DFT results

dissociation of adsorbed HCOOH into adsorbed HCOO and H on CH2CHCHCH2-precovered Mo(110) (1.8 CH2CHCHCH2 per nm²), 1.12 nm² cell / harmonic transition-state theory on r2SCAN+rVV10//rev-vdW-DF2 (remark: the same calculation in rev-vdW-DF2 missed its lab check on clean surfaces' barriers; the layer has a lower arrangement that the search missed; any barrier to entering the layer is left out) / log10 of the reactive sticking coefficient at 300 °C, neglecting site blocking by the layer: 0.0
ordered Hf0.5Zr0.5O2 in Pc, no. 7, substitutional Sr on the Hf site neighboring substitutional La on the Zr site, an ordered alloy, in its lowest form at each charge / HSE (remark: the supercell may bias an open shell's anisotropy; not checked against measurements) / lowest eigenvalue of the elastic dipole tensor in charge state 0 (positive for lattice expansion): 27.0 eV / intermediate principal elastic dipole component, charge 0 (sign convention: positive = expansive): 41.6 eV / elastic dipole tensor, max. principal value (q = 0, > 0 for expansion): 48.3 eV